Calculated properties

interstitial H at the interfaces of Si3N4 on both polar surfaces of Al0.25Ga0.75N, interface 2: Si3N4 on the (000-1) N-terminated face of Al0.25Ga0.75N, site 2.0 Å into the Al0.25Ga0.75N, bonded to 1 N at q = +1, to 3 Al at q = -1 by HSE06 (remark: one site in one model; shallow levels aren't counted) → stable charge with the Fermi level at the VBM of Al0.25Ga0.75N 1 e, stable charge with the Fermi level at the CBM of Al0.25Ga0.75N -1 e
Ga replacing Si near the interface of SiO2 on the polar Al0.25Ga0.75N surfaces, SiO2/Al0.25Ga0.75N interface #2 (N-polar, (000-1)), 5.8 Å on the amorphous SiO2 side, bonded to 4 O by TASK (remark: one site in one model; shallow levels aren't counted) → stable charge with the Fermi level at the VBM of Al0.25Ga0.75N 0.00 e, stable charge with the Fermi level at the CBM of Al0.25Ga0.75N -1 e
interstitial O near the interface of Al2O3 on Al0.25Ga0.75N(0001), 5.4 Å into the Al0.25Ga0.75N from interface 2, the N face, (000-1), of Al0.25Ga0.75N against Al2O3, bonded to 2 Al + 2 Ga at charge +2, bonded to 2 Al + 1 N at charge 0 by HISS (remark: one site in one model; shallow levels aren't counted; includes a wider rearrangement of the stack; the defect moves or rebonds away from this site) → stable charge with the Fermi level at the VBM of Al0.25Ga0.75N 2 e, stable charge with the Fermi level at the CBM of Al0.25Ga0.75N 0.00 e